{"compound": "Gd2Mo4O15", "space_group": "P-1", "method": "HSE06", "calculated band gap [eV]": 3.81}
{"compound": "CaAg10Zn2", "space_group": "Fmmm", "method": "isotropic Eliashberg theory in r2SCAN", "Tc from the isotropic Eliashberg equations using r2SCAN with any SOC correction applied [K]": 0.0}
{"compound": "NbTaO4", "space_group": "No. 12", "method": "HSE06", "E_f [eV/atom]": -2.61}
{"compound": "UCaO4", "space_group": "No. 166", "system": "(01-12) facet", "method": "r2SCAN", "surface energy [J/m^2]": 0.73}
{"compound": "In2GeS", "space_group": "P-4m2", "method": "r2SCAN+rVV10", "mass density [g/cm³]": 5.07, "signed distance to the hull of all other phases (positive above) [meV/atom]": 54, "cohesive energy per atom [eV/atom]": 3.41}
{"compound": "Ti2GdNaO6", "space_group": "No. 31", "method": "r2SCAN", "shear modulus of elasticity [GPa]": 84, "elastic modulus [GPa]": 215}
{"compound": "Mo2ScRbO8", "space_group": "No. 164", "method": "r2SCAN+rVV10", "mean atomic volume [Å^3/atom]": 17.9}
{"compound": "SnLaBO5", "space_group": "No. 144", "method": "r2SCAN", "lattice contribution to the thermal conductivity along a at 300 K (Boltzmann transport, r2SCAN functional) [W/(m K)]": 1.35, "lattice thermal cond. κ_latt ∥ b (T = 300 K, r2SCAN, Boltzmann eq.) [W/(m K)]": 1.35, "κL along c at 300 K (r2SCAN-BTE) [W/(m K)]": 2.46, "Λ at κ_cum/κL = 0.5 (r2SCAN phonon BTE, 300 K) [nm]": 14.9, "Tr(κL)/3 of the isotopically pure material at 300 K (BTE, r2SCAN functional) [W/(m K)]": 1.73, "proportion of heat-carrying phonon scattering due to four-phonon interactions in an r2SCAN BTE calculation at 300 K [%]": 14.8}
{"compound": "Sn4TeS3", "space_group": "No. 6", "method": "AMSET without the carriers' screening of phonons (r2SCAN's bands fitted to HSE06's, with spin-orbit coupling)", "polar optical phonon (POP) fraction of intrinsic electron scattering at 600 K [%]": 92, "AMSET n-type PF_best/PF_worst at 600 K and the optimal doping for the best axis": 2.2, "peak n-type thermoelectric power factor S²σ at 600 K along the most favorable axis, from AMSET [μW/(cm K²)]": 41.3, "electrical conductivity at an electron concentration of 10¹⁹ cm⁻³ and 600 K (AMSET) [S/cm]": 43, "electron drift mobility μ computed using AMSET at a carrier density of 10¹⁹ cm⁻³ and 600 K [cm2/V·s]": 27}
{"compound": "AlGeTe3", "space_group": "No. 148", "system": "temperature: 300", "method": "r2SCAN+D4", "κL along c at 300 K (r2SCAN-BTE) [W/(m K)]": 1.05}
{"compound": "Ga3Ca3N5", "space_group": "No. 2", "method": "HSE06", "calculated band gap [eV]": 2.91}
{"compound": "VPbO3", "space_group": "No. 99", "method": "r2SCAN+U, from the elastic constants", "polycrystalline longitudinal sound velocity [km/s]": 4.10, "vt (polycrystal) [km/s]": 2.46, "elastic Debye temperature [K]": 323}
{"compound": "InPd2As", "space_group": "No. 14", "method": "r2SCAN", "charge-current spin polarization Pj (majority spin positive) [%]": 0.00, "lowest intraband plasma frequency over all polarization directions [eV]": 3.53, "max. eigenvalue of the ωp tensor [eV]": 3.87, "ρλ figure of merit [10⁻¹⁶ Ω m²]": 23.1, "product of bulk resistivity and mean free path along the most favourable axis [10⁻¹⁶ Ω m²]": 20.9, "ρλ along the worst axis [10⁻¹⁶ Ω m²]": 24.9}
{"compound": "TaBSe", "space_group": "R-3m", "system": "(0001) surface", "method": "r2SCAN+rVV10", "vacuum work function [eV]": 4.94}
{"compound": "LuCsS2", "space_group": "No. 194", "method": "r2SCAN", "E_f [eV/atom]": -2.09}
{"compound": "MAX-phase AlTi2N", "observed": "density 4.25 g/cm³ (211 MAX phase)", "method": "r2SCAN", "mass density [g/cm³]": 4.35, "signed distance to the hull of all other phases (positive above) [meV/atom]": -41, "cohesive energy per atom [eV/atom]": 5.72, "N(EF) [per eV per atom]": 0.46}